Formula	Space group	Case	Theory	Remark	Result
Sr3Ca4	I4/mmm	-	DFT-PBEsol	-	density of states within about 0.4 eV of the Fermi level 1.370 states/eV per atom
Al3Nb2Zn	P63/mmc, no. 194	-	DFT (LDA)	-	density of states within about 0.4 eV of the Fermi level 0.396 states/eV per atom
IrO3	R-3c, no. 167	Vac(Ir)⁰ center, 32-site supercell	DFT-HSE06	-	density of states within about 0.4 eV of the Fermi level 0.304 states/eV per atom
Rh2NiZn3	P-3m1	(10-10) surface, 7.2 Å film	HSE12s	-	density of states within about 0.2 eV of the Fermi level 0.539 states/eV per atom
Al5AsGa3N7	Cm, no. 8	Li(i)⁰ center, 32-site supercell	BLYP	doubtful: the cell may not be fully relaxed	density of states within about 0.4 eV of the Fermi level 0.099 states/eV per atom
C2Nb2V	C2/m, no. 12	(001) face, 16.5 Å thick	DFT-HSE06	-	density of states within about 0.2 eV of the Fermi level 0.361 states/eV per atom
O1-NiO2	P-3m1	-	r2SCAN+D3(BJ)	-	median energy of the optical transitions 2.865 eV
Au3Mn2	Fmmm, no. 69	Vac(Mn)⁰ center, 30-site supercell	DFT-r2SCAN	-	density of states within about 0.4 eV of the Fermi level 0.378 states/eV per atom; spin polarisation near the Fermi level -0.32 %; net spin moment of the cell 4.375 μB; largest spin moment on one atom 4.168 μB
Ga3MgPt4Sr2	P-4m2, no. 115	Vac(Ga)⁰ center (8-fold site), 40-site supercell	rMS-RPBEl	-	density of states within about 0.4 eV of the Fermi level 0.416 states/eV per atom
O7P2V	P21, no. 4	Cr(V) center, 1/4 substitution	DFT-HSE06	-	substitution energy 2.36 eV
HfS9SeSn4	-	Vac(S)⁰ center (site 9 of 9) in a sheet, 30-site supercell	DFT-r2SCAN	-	ionization energy 5.76 eV
Al12Mo	Im-3, no. 204	-	MS-PBEl	-	density of states within about 0.4 eV of the Fermi level 0.324 states/eV per atom